First-principles data

[r2SCAN+U] alpha-MnMoO₄, element: O: formation energy of a surface O vacancy = 4.38 eV
[r²SCAN] Li3BN2 (P21/c), (12-2) surface: γ_surf = 0.75 J/m²
[a learned potential, on slabs that it relaxed and DFT didn't] K₂Ag₄S₃ (C2/m, #12): weighted surface energy ⟨γ⟩ from the Wulff construction (slabs optimised with an ML potential, not with DFT) = 0.43 J/m², area fraction of the dominant facet family in the Wulff shape (MLIP-relaxed slabs, no DFT relaxation) = 35 %, Wulff shape flatness (MLIP-relaxed slabs, no DFT relaxation) = 1.433, Wulff shape elongation (MLIP-relaxed slabs, no DFT relaxation) = 1.1, Wulff shape sphericity (MLIP-relaxed slabs, no DFT relaxation) = 0.91
[derived from HSE06, and from the study of doping limits (r2SCAN, against HSE06's band edges)] CuAlTeSe (Cc, #9): width of the Fermi-level window between the doping limits = 1.10 eV
[HSE] Ca2NCl (R-3m): magnetization M = 0.00 Bohr magnetons per atom
[r²SCAN] Y₆AgS₄ (C2/m, #12): volume = 23.4 Å³/atom
[r2SCAN+rVV10] Hg5SeS4 (R3m): density = 7.65 g/cm³, decomposition energy ΔEd (compound minus competing phases) = 43 meV atom⁻¹, crystal binding energy relative to isolated atoms = 2.07 eV per atom, Fermi-level density of states = 0.01 per eV per atom
[r2SCAN+rVV10] Li₂ReBr₆ (P-31m, #162), (11-23) slab: γ_surf = 0.22 J/m²
[r²SCAN] eta-Fe₅Si₃, (10-12) slab: γ_surf = 1.80 J/m²
[r²SCAN] Ag₂In₂SeS₃ (C2, #5), (101) slab (remark: on (101), next to In and S): energy barrier for H₂ dissociation from the molecularly adsorbed state (r²SCAN) = 0.53 eV, energy barrier for dissociating gaseous H₂ on the surface (r²SCAN) = 0.46 eV, E_ads(dissociated H₂, adjacent fragments, r2SCAN) = -0.34 eV, H₂ dissociation TS energy (r2SCAN) = 0.46 eV
[r²SCAN] BiTh2N2 (I4/mmm), (103) surface: work function = 3.17 eV
[r²SCAN] HfSe (P-6m2, #187): ΔEf = -1.33 eV per atom
[r²SCAN] Mg₃Nb₂O₈ (C2/c, #15): theoretical band-gap energy = 4.32 eV
[r2SCAN+rVV10] La₃SbSe₆ (Cmc2₁, #36): magnetization M = 0.00 Bohr magnetons per atom
[r²SCAN] Ag₂CuPS₄ (Pmn2₁, #31): density = 4.58 g/cm³, decomposition energy ΔEd (compound minus competing phases) = 19 meV atom⁻¹, crystal binding energy relative to isolated atoms = 3.39 eV per atom
[HSE] Ag₁₆Ga₁₅AlSe₂₄S₈ (P1, #1): theoretical band-gap energy = 1.64 eV
[HSE06 with spin-orbit coupling] BiTeS (C2/m): theoretical band-gap energy = 0.00 eV
[HSE] orthorhombic KAlO₂: theoretical band-gap energy = 5.79 eV
[r2SCAN+rVV10] La2Ni2Cd (Cmmm): ΔEf = -0.33 eV per atom
[r²SCAN] NaCu₂NbS₄ (Ama2, #40), (010) slab: γ_surf = 0.12 J/m²
[the study of doping limits (r2SCAN, against HSE06's band edges)] alumotantite (AlTaO₄): n-type doping limit below the CBM = 0.14 eV, EF − EV at the p-type doping limit = 1.59 eV
[r²SCAN] monoclinic Nb₆C₅, (131) slab: r²SCAN adsorption energy E_ads of molecularly adsorbed H₂O = -0.67 eV
[r2SCAN+rVV10] Ca₂CdAs₂ (Cm, #8): magnetization M = 0.00 Bohr magnetons per atom
[r²SCAN] CdInGaTe₄ (I-4, #82): ΔEf = -0.49 eV per atom